Simulation summary

ALD surface step N$_{2}$H$_{4}$* + Cl* → NH$_{2}$NH* + HCl* on Ir(111) with 7.8 nm⁻² of preadsorbed Cl, slab cell with a surface area of 1.03 nm²
functional: harmonic transition-state theory on rev-vdW-DF2
remark: this method missed its lab check on clean surfaces' barriers; the barrier may be too high, as the path starts above the reactants' lowest state; the layer rearranges into a higher form than its reference, and a lower one may exist; the search may have missed a lower arrangement of the layer
log10 of the backward rate constant in s⁻¹ (300 °C, per site at unit coverages): 9.7